Computed values

| Compound | Space group | Case | Functional | Remark | Result |
|---|---|---|---|---|---|
| Mn at the Σ7 (111) twist grain boundary in fcc Cu | - | Cu-site substitution, solute areal density 2.58 nm⁻² | PBEsol + Landauer transport | the same calculation in r2SCAN missed its lab check on pure metals' clean boundaries; the solute changed the boundary's structure; the functionals differ widely on the added resistance; what a magnetic solute adds depends strongly on the functional; may not be converged | specific resistance, ↑ spin channel only 0.266 fΩ m²; spin-down specific resistance 0.575 fΩ m² |
| CH2CH* + O* -> C2H2* + OH* on Ir (111) | - | - | r2SCAN+rVV10//rev-vdW-DF2 | the same calculation in rev-vdW-DF2 missed its lab check | reaction barrier referenced to the separately adsorbed reactants 1.35 eV |
| C | Fd-3m, cubic | fully relaxed (001)[100] shear deformation | r2SCAN | - | lowest phonon frequency on a small supercell's q-grid at shear strain γ = 21% (zone-center acoustic modes omitted, negative for an unstable mode) 16.72 THz; lowest phonon frequency on a small supercell's q-grid at shear strain γ = 28% (zone-center acoustic modes omitted, negative for an unstable mode) 12.89 THz |
| initially bare wurtzite ZnO(10-10) after substitution of 8.9 O/nm² by S | - | 1.34 nm² supercell | RPBE//r2SCAN+rVV10 | a rebuilt layer, which a real surface needn't reach | change in vacuum level on surface modification, aligned to the potential in the slab interior 0.72 eV |
| wurtzite-type GaN with calcium substituted on 8.33% and hafnium on 8.33% of the cation sites | - | film orientation (0001), -2% biaxial strain, single quasi-random Ga40Ca4Hf4N48 supercell, mono-domain | r2SCAN | not checked against measurements | piezoelectric coefficient e33 0.68 C/m²; piezoelectric coefficient e31 -0.58 C/m²; piezoelectric coefficient e15 -0.42 C/m²; effective thin-film piezoelectric coefficient e31,f -0.81 C/m² |
| V8O | P42/mnm | - | rev-vdW-DF2 | not checked against measurements; open d shells are described poorly without a U | harmonic formation free energy at 200 °C relative to solid V and gaseous O2 at 1 bar -0.440 eV per atom; harmonic formation free energy at 300 °C relative to solid V and gaseous O2 at 1 bar -0.423 eV per atom; harmonic formation free energy at 400 °C relative to solid V and gaseous O2 at 1 bar -0.407 eV per atom |
| B-substituted wurtzite GaN (4.17% cation-site substitution) | - | (0001)-oriented film at -3% biaxial strain, single Ga46B2N48 special quasirandom structure | LDA | not checked against measurements | kt^2 0.5 % |
| AlHI2* → AlI2* + H* on Al/Ni-terminated NiAl(110) | - | - | rev-vdW-DF2 | this method puts whole depositions too far uphill | reaction energy for separately adsorbed reactants and products -0.12 eV |
| gaseous Rh(SiH3)(CO)2⁺ | - | doublet, cation of: dicarbonyl(silyl)rhodium | ωB97X-D3(BJ) | - | distance between the rhodium and silicon atoms 2.356 Å; central atom–ligand distance d(Rh–C) 1.996 Å; ∠C–Rh–C 173 deg; narrowest C–Rh–Si angle 86 deg; maximum bond angle θ(C-Rh-Si) 87 deg |
| gaseous Cu(NEtMe) | - | name: (ethylmethylamido)copper | ωB97X-D3(BJ) | - | distance between the copper and nitrogen atoms 1.833 Å |
| alpha-quartz SiO2 | - | H_i–N_O, charge +1, spin 1/2, about C1 symmetry, nucleus: O with 2 Si at 1.58 to 1.63 Å, 2.7 Å from the atom with the most spin | PBEsol on HSE06 geometries | - | ¹⁷O Fermi contact term -0.34 MHz; ¹⁷O axial hyperfine parameter b with A∥ = a + 2b -9.41 MHz; ¹⁷O CQ -4.86 MHz; ∫(ρ↑ − ρ↓) dV over the atom's Voronoi cell 0.055 electrons |
| gaseous GeMe3(OPh)⁻ | - | doublet, anion of: trimethyl(phenoxy)germane | ωB97X-D3(BJ) | the ion is at best metastable | highest Hirshfeld spin density on any one methyl ligand 0.16; Hirshfeld spin population on the phenoxo ligand 0.17 |
| OH-terminated amorphous Al2O3 (7.2 OH nm⁻²) | - | reaction O-H* + MoOCl4 → O-MoOCl3* + HCl at a full inhibitor layer of ethanol (bound by EtOH + OH* → C2H5O* + H2O; 5.4 per nm²), surface cell area 1.11 nm² | r2SCAN+rVV10 | an unconfirmed saddle; one patch of a glass that a learned potential made; the slab has a lower form | qB(reacting O, TS) from Bader charge analysis -1.11 e; qB(reacting H, TS) from Bader charge analysis 0.51 e; qB(reacting Mo, TS) from Bader charge analysis 2.50 e; qB(reacting Cl, TS) from Bader charge analysis -0.61 e |
| Ru | P63/mmc, hexagonal | P replacing Ru at the coherent twin interface with (10-11) twin plane | RPBE on r2SCAN geometries | not checked against measurements | segregation energy E_seg at the fault-plane site with the smaller atomic volume, negative if segregation is favourable -1.047 eV |
| reaction Cu(hfac)2* → Cu(hfac)* + hfac* on Al-terminated θ-CuAl2(001) precovered with 0.5 hfac per nm² | - | 1.83 nm² cell, hfac: hexafluoroacetylacetonate | rev-vdW-DF2 | this method missed its lab check on clean surfaces' barriers; an adsorbed state may be short-lived; it may split as it lands; the surface itself rearranges; no saddle was found on the path; the top lies below the separated reactants or products | peak energy of the proposed reaction pathway with respect to the adsorbed reactant -0.02 eV |
| clean amorphous InGaZnO4 | - | N atom (bonded to 2 H and N, and to Zn of the surface; donating an H bond to O; one of 2 alike) of intact adsorbed N2H4, areal coverage of 0.86 per square nanometer | r2SCAN ΔSCF on r2SCAN+rVV10 geometries | not checked against measurements; one small patch, and a learned potential made the glass | N 1s core-level shift with respect to N bound to 2 H and another N in gaseous N2H4 1.61 eV; initial-state N 1s binding energy shift with respect to N bound to 2 H and another N in gaseous N2H4 3.58 eV; final-state contribution to the N 1s core-level shift relative to N bonded to 2 H and N in gas-phase N2H4 -1.97 eV |
| cleavage of the germanium–hydrogen bond by aqueous F⁻ in germanium modeled as a GeH(GeH3)2–H cluster | - | 1 further explicit water, etchant at 1 mol/L, direct path with no adduct | ωB97M-V/SMD//B3LYP-D4 | this method missed its lab check; with so few waters the separated reactants lie too high, so the etchant seems too reactive; ωB97M-V's barriers for Ge and SiGe are far above those from measured etch rates | activation free energy at 25 °C (largest rise from the reactants or any earlier minimum) 149.4 kJ mol⁻¹; common logarithm of the transition-state theory (TST) rate per bond per second in 1 molar etchant at 25 °C -13.4; log10 of the dilute-limit bimolecular TST rate constant per bond in M⁻¹ s⁻¹ at 25 °C -13.4 |
| a-In2O3 | - | O atom (neighbours In at 2.07 Å (which has 6 O), In at 2.09 Å (5 O), In at 2.11 Å (5 O); 2.71 Å from the defect) at interstitial H (charge -1; as H on metal; nearest metals In at 2.0 Å, In at 2.0 Å, In at 2.6 Å, In at 2.8 Å and In at 3.4 Å) | LAK on r2SCAN geometries | such values missed their lab check; a learned potential made the glass; usually not the lowest form at this charge | ¹⁷O quadrupolar coupling constant C_Q 4.19 MHz; electric-field-gradient (EFG) asymmetry η 0.81 |
| rutile TiO2 with 1 Al for Ti and 1 F for O in 8 formula units | - | lowest arrangement found, (110) film at +2% biaxial strain, space group P1, the ideal rutile cell's axes a ≤ b, single domain at 0 K and fixed strain | LDA | the same calculation in r2SCAN+rVV10 missed its lab check; the cell is polar, so this may be a frozen ferroelectric's response; r2SCAN+rVV10 missed a lab check of how strain shifts anatase's soft mode; undoped rutile TiO2 comes out much too soft | through-thickness polarization induced by a 1 MV/cm field (polarity with the stronger response) 6.89 μC/cm2; dielectric energy storage density under 1 MV/cm perpendicular to the film for the softer field sign 3.51 J/cm³ |
| isolated neutral Y–I atom pair | - | lowest-energy state found, with respect to the isolated atoms | scalar-relativistic ωB97M-V | not checked against measurements | E_int at R = 1.4 Å 61.38 eV; E_int at R = 1.5 Å 43.35 eV; E_int at R = 1.6 Å 29.71 eV; E_int at R = 1.8 Å 12.40 eV; E_int at R = 2 Å 3.594 eV; E_int at R = 2.2 Å -0.830 eV |
| TiN(111) fully covered by F atoms sitting where the next N layer would be | - | reaction F* + BuSH → SBu* + HF (BuSH = butanethiol), surface cell area 0.93 nm² | RPBE//r2SCAN+rVV10 | r2SCAN+rVV10 missed its lab check on barriers | barrier height measured from the adsorbed state 2.01 eV; apparent barrier (transition state vs. separated reactants) 2.29 eV |
| zinc-blende GaAs | - | Pd_Ga, defect charge -1, concentration 1e20 cm⁻³, carrier-phonon scattering not included | HSE06 (partly with r2SCAN force constants) + T-matrix and Boltzmann transport | the same calculation in r2SCAN missed its lab check on dopants that give free carriers; rough, as its electronic state depends on the k-points; rough, as an atom is too loosely held to be harmonic; the force constants are rough | κ_lat at room temperature with the defects modeled as pure mass disorder 40.9 W/(m K) |
| pristine (001) facet of C54-type TiSi2 | - | Hf atom (bonded to 3 N and 2 C, and to 2 Si of the surface) of intact adsorbed HfCp(NMe2)3, areal coverage of 0.64 per square nanometer | RPBE ΔSCF on r2SCAN+rVV10 geometries | its lab check passed, but had no case like this; the thin slab distorts; the surface is metastable, as it has a lower form; partly dissociated, with a bond stretched by over 18%; its calibration, in a metal, may not carry over; less sure for a transition metal in a compound | Hf 4f7/2 binding energy (referenced to the Fermi level, calibrated to one measured line) 15.46 eV |
| Li3Pd | Fm-3m, cubic | at the r2SCAN equilibrium geometry | HSE06 + Boltzmann transport with a constant mean free path | the same calculation in r2SCAN missed its lab check | ordinary low-field Hall coefficient RH at 295 K (negative for electrons) 2.78 ×10⁻¹⁰ m³/C |